Simulation summary

LiGaSi2O6 [#41], temperature: 1200 / PET-MAD, by heating in classical dynamics / transition temperature Ttr for the first symmetry change of the mean structure (uMLIP molecular dynamics): 188 K
Ba3Ga2Al2O9 [#5], temperature: 1200 / PET-MAD, by heating in classical dynamics / transition temperature Ttr for the first symmetry change of the mean structure (uMLIP molecular dynamics): 262 K
alpha-TaO(PO4), temperature: 1200 / PET-MAD, by heating in classical dynamics / transition temperature Ttr for the first symmetry change of the mean structure (uMLIP molecular dynamics): 188 K
CaMnO3 [#167], temperature: 1600 / PET-OMat, by heating in classical dynamics / transition temperature Ttr for the first symmetry change of the mean structure (uMLIP molecular dynamics): 1050 K
LiSi2BO6 [C2], temperature: 1200 / PET-MAD, by heating in classical dynamics / transition temperature Ttr for the first symmetry change of the mean structure (uMLIP molecular dynamics): 112 K